Simulation summary

compound  system  functional  remark  ⁶⁷Zn C_Q [MHz]
InGaZnO$_{4}$ (amorphous)  Zn atom (bonded to 6 O; 3.92 Å from the defect) at an O vacancy holding two H (charge 0; as two H on metals; the missing O was bonded to 3 In and 1 Ga; nearest metals Ga at 1.7 Å, In at 2.1 Å, In at 2.3 Å, In at 2.6 Å and Zn at 3.4 Å)  HSE06 on r2SCAN geometries  such values missed their lab check; a learned potential made the glass  17.4